## monoclinic hafnium(IV) oxide, Ti_Hf–N_i center, charge +2, spin 1/2, about C1 symmetry, nucleus: Hf with 7 O at 2.06 to 2.28 Å and 1 N at 2.43 Å, 2.43 Å from the atom with the most spin
r2SCAN on HSE06 geometries results
remark: the isotropic part lacks core polarization
A_iso(¹⁷⁷Hf): -8.15 MHz
axial part (A∥ − A_iso)/2 of the ¹⁷⁷Hf hyperfine tensor: -0.67 MHz